First-principles data

At the r2SCAN+rVV10 level, tetragonal CaHg2ZnTe4 [I-4] shows a density of 6.03 g/cm³, an energy above competing phases of 127 meV/atom and a cohesive energy of 2.49 eV/atom.
At the r²SCAN level, rhombohedral Zr6ON [R-3] shows a density of 6.61 g/cm³, an energy above competing phases of -1 meV/atom, a cohesive energy of 6.50 eV/atom and a states at Fermi level of 0.56 per eV per atom.
According to r2SCAN+U+rVV10, Mn5O8 [C2/m] has a density of 4.94 g/cm³ and an energy above competing phases of 3 meV/atom. When it is measured, the density is 4.85 g/cm³ (monoclinic, 293 K).
At the r²SCAN level, monoclinic Mn2Sn [C2/m] shows a density of 7.17 g/cm³, an energy above competing phases of 72 meV/atom, a cohesive energy of 3.23 eV/atom and a states at Fermi level of 0.51 per eV per atom.
According to r²SCAN, hexagonal LaMg6Ag4 [P-6m2] has a density of 5.02 g/cm³, an energy above competing phases of 21 meV/atom, a cohesive energy of 2.53 eV/atom and a states at Fermi level of 0.51 per eV per atom.
At the r2SCAN+rVV10 level, Hg8Bi [P-1] shows a density of 12.67 g/cm³, a cohesive energy of 0.92 eV/atom and a states at Fermi level of 0.32 per eV per atom.
According to r²SCAN, triclinic Bi16Ti15RuO56 [P-1] has a density of 7.46 g/cm³, an energy above competing phases of 40 meV/atom and a cohesive energy of 5.41 eV/atom.
According to rev-vdW-DF2, 1T-tantalum ditelluride [P-3m1] has a density of 9.01 g/cm³ and a states at Fermi level of 0.65 per eV per atom. In the lab, TaTe2 (phase not stated) shows a density of 9.4 g/cm³ (monoclinic).
According to r²SCAN, tetragonal MgNbPt2 [P4/mmm] has a density of 13.31 g/cm³, an energy above competing phases of 2 meV/atom, a cohesive energy of 5.68 eV/atom and a states at Fermi level of 0.32 per eV per atom.
According to r²SCAN, Mg2CdZn2S5 [I-4m2] has a density of 3.44 g/cm³, an energy above competing phases of 25 meV/atom and a cohesive energy of 3.41 eV/atom.
At the r2SCAN+rVV10 level, rhombohedral BaSn2P2 [R-3m] shows a density of 4.55 g/cm³, an energy above competing phases of 89 meV/atom and a cohesive energy of 3.78 eV/atom.
At the r²SCAN level, perovskite strontium germanate shows a density of 6.29 g/cm³, an energy above competing phases of 84 meV/atom and a cohesive energy of 5.28 eV/atom. Experimentally, SrGeO3 (triclinic, P-1) has a density of 4.47 g/cm³ (direct density measurement).
According to r2SCAN+U, orthorhombic CoIn11W12O48 [Cmmm] has a density of 8.24 g/cm³, an energy above competing phases of 19 meV/atom and a states at Fermi level of 0.09 per eV per atom.
At the r²SCAN level, orthorhombic Cu2GeTe2S [Imm2] shows a density of 5.67 g/cm³, an energy above competing phases of 57 meV/atom, a cohesive energy of 3.36 eV/atom and a states at Fermi level of 0.22 per eV per atom.
According to r2SCAN+rVV10, rhombohedral ZnIn4P4S [R3m] has a density of 4.63 g/cm³, an energy above competing phases of 38 meV/atom and a cohesive energy of 3.39 eV/atom.
According to r²SCAN, cubic Bi12NiO20 [I23] has a density of 9.09 g/cm³, an energy above competing phases of 27 meV/atom, a cohesive energy of 3.92 eV/atom and a states at Fermi level of 0.06 per eV per atom.
According to r²SCAN, cubic rhenium trioxide (treated as non-magnetic) has a density of 7.40 g/cm³, a cohesive energy of 5.78 eV/atom and a states at Fermi level of 0.21 per eV per atom. In experiments on ReO3 (Pm-3m), the density is 7.43 g/cm³.
According to r2SCAN+rVV10, Nd5Sb4Te [I4/m] has a density of 6.88 g/cm³, an energy above competing phases of 1 meV/atom and a states at Fermi level of 0.22 per eV per atom.
At the r²SCAN level, hexagonal Zr4Al3 [P6/mmm] shows a density of 5.36 g/cm³, an energy above competing phases of -42 meV/atom, a cohesive energy of 5.30 eV/atom and a states at Fermi level of 0.47 per eV per atom. When it is measured, the density is 5.3 g/cm³.
At the HSE06 level, MnAl7Ru8O32 [P-1] shows a density of 5.56 g/cm³ and an energy above competing phases of 47 meV/atom.
According to r2SCAN+rVV10, monoclinic CsSm5Te8 [C2/m] has a density of 5.84 g/cm³ and an energy above competing phases of 27 meV/atom.
According to r2SCAN+rVV10, monoclinic Co2Ni5 [C2/c] has a density of 9.33 g/cm³, an energy above competing phases of 30 meV/atom, a cohesive energy of 4.92 eV/atom and a states at Fermi level of 1.08 per eV per atom.
At the r²SCAN level, triclinic La27Pt17Sn [P1] shows a density of 9.36 g/cm³, an energy above competing phases of 28 meV/atom, a cohesive energy of 5.60 eV/atom and a states at Fermi level of 0.95 per eV per atom.
According to r2SCAN+rVV10, rhombohedral NiSb15Si16Te48 [R3] has a density of 5.50 g/cm³, an energy above competing phases of 8 meV/atom, a cohesive energy of 3.18 eV/atom and a states at Fermi level of 0.11 per eV per atom.
According to r²SCAN, cubic ordered Hf0.125Ti0.875N [Fm-3m] has a density of 6.64 g/cm³, an energy above competing phases of 20 meV/atom, a cohesive energy of 6.76 eV/atom and a states at Fermi level of 0.43 per eV per atom.
According to r²SCAN, cubic Cr4Al13Si4 [F-43m] has a density of 3.50 g/cm³, an energy above competing phases of 29 meV/atom, a cohesive energy of 3.90 eV/atom and a states at Fermi level of 0.18 per eV per atom. Experiment gives Cr4Al13Si4 (F-43m) a density of 3.405 g/cm³ (α-(AlCrSi), cubic).
According to r2SCAN+U, rhombohedral AlVO3 [R-3] has a density of 4.48 g/cm³ and an energy above competing phases of 24 meV/atom.
At the r2SCAN+rVV10 level, orthorhombic BaYCuTe3 [Cmcm] shows a density of 6.01 g/cm³, an energy above competing phases of -33 meV/atom and a cohesive energy of 4.50 eV/atom.
According to r²SCAN, Fe7Ga6 [R-3m] has a density of 7.72 g/cm³, an energy above competing phases of 35 meV/atom, a cohesive energy of 3.90 eV/atom and a states at Fermi level of 0.39 per eV per atom.
At the r²SCAN level, orthorhombic Th2Ni5Rh5 [Pmmm] shows a density of 11.45 g/cm³, an energy above competing phases of 4 meV/atom, a cohesive energy of 5.66 eV/atom and a states at Fermi level of 0.80 per eV per atom.
At the optB86b-vdW level, orthorhombic MgGa2SiN4 [Pmn2_1] shows a density of 4.61 g/cm³ and an energy above competing phases of 6 meV/atom.
At the r²SCAN level, cubic MgCuSn [F-43m] shows a density of 5.83 g/cm³, an energy above competing phases of -34 meV/atom, a cohesive energy of 3.13 eV/atom and a states at Fermi level of 0.32 per eV per atom.